DFT results

WC run on SiSn (R-3m) finished: electronic density of states near the Fermi level (within about 0.2 eV) = 0.230 states/eV per atom, avg. Fermi velocity vF = 4.441 10⁵ m/s
DFT (r2SCAN) run on indium(III) antimonide (InSb) (I4/m, no. 87) finished: electronic density of states near the Fermi level (within about 0.2 eV) = 0.472 states/eV per atom
SCAN run on HfPdAl2 (P4/mmm, no. 123) finished: electronic density of states near the Fermi level (within about 0.2 eV) = 0.396 states/eV per atom, avg. Fermi velocity vF = 6.427 10⁵ m/s
rSCAN run on ZnLaSn (P4/nmm), on the lattice of MgLaSn finished: electronic density of states near the Fermi level (within about 0.2 eV) = 0.741 states/eV per atom
SOGGA11 run on Ba2IrCu (R3m), at 2 GPa finished: electronic density of states near the Fermi level (within about 0.2 eV) = 0.528 states/eV per atom
DFT (LDA) run on NiPtAl2 (P4/mmm), -0.8% uniaxial strain along [001] finished: electronic density of states near the Fermi level (within about 0.2 eV) = 0.407 states/eV per atom, avg. Fermi velocity vF = 6.759 10⁵ m/s
mBEEF run on RuCu (Pmma, no. 51) (remark: doubtful) finished: electronic density of states near the Fermi level (within about 0.2 eV) = 0.898 states/eV per atom, avg. Fermi velocity vF = 3.148 10⁵ m/s
SOGGA run on Ta3W (Fm-3m, no. 225), with the lattice vectors of V3W finished: electronic density of states near the Fermi level (within about 0.2 eV) = 0.736 states/eV per atom, avg. Fermi velocity vF = 8.254 10⁵ m/s
DFT (LDA) run on Hf3Zr (P-6m2) finished: electronic density of states near the Fermi level (within about 0.2 eV) = 0.911 states/eV per atom, avg. Fermi velocity vF = 3.226 10⁵ m/s
DFT (r2SCAN) run on TiMn2Ga (Fm-3m, no. 225) (remark: doubtful) finished: electronic density of states near the Fermi level (within about 0.2 eV) = 0.707 states/eV per atom, avg. Fermi velocity vF = 4.161 10⁵ m/s, spin polarization P close to the Fermi level = -27.06 %, highest spin moment of any atom = 3.259 μB
DFT (PBEsol) run on CaCuAs (P63/mmc) finished: electronic density of states near the Fermi level (within about 0.2 eV) = 0.145 states/eV per atom
DFT (PBEsol) run on NbMo4 (R-3m) finished: electronic density of states near the Fermi level (within about 0.2 eV) = 0.509 states/eV per atom, G_Hill = 116.7 GPa, aggregate Young's modulus Y (VRH) = 304.7 GPa, elastic stiffness c11 = 407.9 GPa, elastic stiffness c12 = 177.6 GPa, elastic stiffness c13 = 197.3 GPa
DFT (r2SCAN) run on AgNi2Sn (P4/mmm, no. 123) finished: electronic density of states near the Fermi level (within about 0.2 eV) = 0.637 states/eV per atom, avg. Fermi velocity vF = 3.807 10⁵ m/s, directionally averaged bare plasma frequency = 4.777 eV, Drude ħω_p (ab-plane component) = 4.645 eV, intraband plasma frequency ωp (E ∥ c) = 5.031 eV, product of resistivity and electron mean free path, averaged over directions = 9.936 10⁻¹⁶ Ω m²
HSEsol run on CuPSe (Pmn21, no. 31) finished: electronic density of states near the Fermi level (within about 0.2 eV) = 0.284 states/eV per atom
DFT (PBEsol) run on Ir4NbV3 (I4/mmm, no. 139) finished: electronic density of states near the Fermi level (within about 0.2 eV) = 1.046 states/eV per atom, G_Hill = 127.9 GPa, aggregate Young's modulus Y (VRH) = 335.1 GPa, elastic stiffness c11 = 513.5 GPa, elastic stiffness c12 = 124.9 GPa, elastic stiffness c13 = 231.8 GPa
DFT (LDA) run on ZrAgAu4 (F-43m) finished: electronic density of states near the Fermi level (within about 0.2 eV) = 0.560 states/eV per atom
vdW-DF3-opt1 run on NbNiCuAl (P63mc) finished: electronic density of states near the Fermi level (within about 0.2 eV) = 0.527 states/eV per atom
HISS+SOC run on AuSn2 (Pnnm, no. 58) finished: electronic density of states near the Fermi level (within about 0.2 eV) = 0.239 states/eV per atom
WC run on ZrWSi (Ima2, no. 46) finished: electronic density of states near the Fermi level (within about 0.2 eV) = 0.559 states/eV per atom
hybrid DFT (HSE06) run on Mg2V4CN (P-3m1, no. 164) finished: electronic density of states near the Fermi level (within about 0.2 eV) = 0.372 states/eV per atom
DFT (r2SCAN) run on PbZnSn2Sb4 (I-4, no. 82), under 4.5 GPa finished: electronic density of states near the Fermi level (within about 0.2 eV) = 0.457 states/eV per atom
optB88-vdW run on LiRhPdZn (F-43m, no. 216) finished: electronic density of states near the Fermi level (within about 0.2 eV) = 0.533 states/eV per atom, avg. Fermi velocity vF = 5.177 10⁵ m/s
hybrid DFT (HSE06) run on Ta4ON (I-4m2), on the lattice of Ta4CN finished: electronic density of states near the Fermi level (within about 0.2 eV) = 0.349 states/eV per atom
SCAN run on gold (Au) finished: electronic density of states near the Fermi level (within about 0.2 eV) = 0.275 states/eV per atom, avg. Fermi velocity vF = 13.96 10⁵ m/s
hybrid DFT (HSE06) run on CaCu2In (P4/mmm) finished: electronic density of states near the Fermi level (within about 0.2 eV) = 0.337 states/eV per atom, avg. Fermi velocity vF = 8.354 10⁵ m/s, G_Hill = 23.49 GPa, aggregate Young's modulus Y (VRH) = 61.31 GPa, elastic stiffness c11 = 92.77 GPa, elastic stiffness c12 = 31.75 GPa
DFT (PBEsol) run on TiNbAl2 (P4/mmm, no. 123) finished: electronic density of states near the Fermi level (within about 0.2 eV) = 0.633 states/eV per atom, avg. Fermi velocity vF = 4.596 10⁵ m/s, G_Hill = 60.28 GPa, aggregate Young's modulus Y (VRH) = 158.0 GPa, elastic stiffness c11 = 166.8 GPa, elastic stiffness c12 = 139.5 GPa
DFT (LDA) run on Ti2TaAl5 (Pmmm, no. 47) finished: electronic density of states near the Fermi level (within about 0.2 eV) = 0.402 states/eV per atom
DFT (r2SCAN) run on Rh2ZnSi (P4/mmm, no. 123) finished: electronic density of states near the Fermi level (within about 0.2 eV) = 0.340 states/eV per atom, avg. Fermi velocity vF = 5.449 10⁵ m/s, directionally averaged bare plasma frequency = 5.254 eV, Drude ħω_p (ab-plane component) = 4.904 eV, intraband plasma frequency ωp (E ∥ c) = 5.891 eV, product of resistivity and electron mean free path, averaged over directions = 13.58 10⁻¹⁶ Ω m²
AM05 run on SnGeSi (P-3m1) finished: electronic density of states near the Fermi level (within about 0.2 eV) = 0.047 states/eV per atom
DFT (LDA) run on ZnRh2Pt (I4/mmm) (remark: doubtful: the average over energy may be far from the value at the Fermi level itself, and can even change the other way) finished: electronic density of states near the Fermi level (within about 0.2 eV) = 1.073 states/eV per atom
MS1 run on B1 scandium monoselenide, under biaxial strain of +1% in the (001) plane finished: electronic density of states near the Fermi level (within about 0.2 eV) = 0.612 states/eV per atom, avg. Fermi velocity vF = 6.630 10⁵ m/s, strain energy Es = 2.010 meV/atom, avg. in-plane stress (+ = tension) = 2.132 GPa
DFT (PBEsol) run on ZrGeSb (P4/nmm, no. 129) finished: electronic density of states near the Fermi level (within about 0.2 eV) = 0.331 states/eV per atom